Tl2InAlSe4 (space group I-42m) was studied in r2SCAN+rVV10, where its ΔHf equals -0.8 eV per atom.

Within r2SCAN, La2Ru3Si3 (space group No. 129) is found to have a ΔHf of -0.9 eV per atom.

KBeB2N3 (space group No. 167) was studied in r2SCAN, where its ΔHf equals -1.2 eV per atom.

Li2Y2Co15 (space group No. 12) was studied in r2SCAN, where its V/N equals 13 Å3/atom.

V3Tc4B3 (space group No. 186) was studied in r2SCAN, where its D_calc equals 8.51 g/cm3, its E_hull (compound itself excluded from the hull) equals 105 meV/atom, its cohesive energy equals 6.23 eV per atom and its density of states at the Fermi level equals 0.81 per eV per atom.

MgCd2S3 (space group No. 71) was studied in r2SCAN+rVV10, where its bulk modulus equals 84 GPa.

Within r2SCANh, CuBe3S4 (space group No. 115) is found to have a largest atomic magnetic moment of 0.15 μ_B and a net magnetization of 0.03 T.

As measured, AlSb (F-43m) has a band gap of 1.63 eV (zincblende). zinc-blende AlSb was studied in HSE06, where its calculated electronic band gap equals 1.8 eV.

K2Pb2Si2O9 (space group No. 63) was studied in r2SCAN, where its r2SCAN high-frequency relative permittivity equals 3.40.

Within r2SCAN, LaYPd6 (space group P63/mmc) is found to have a V/N of 18 Å3/atom.

Rb13Fe4O17 (space group P1) was studied in HSE06, where its ΔHf equals -1.3 eV per atom.

Within HSE06, chalcopyrite TlCuS2 is found to have a calculated electronic band gap of 0.0 eV.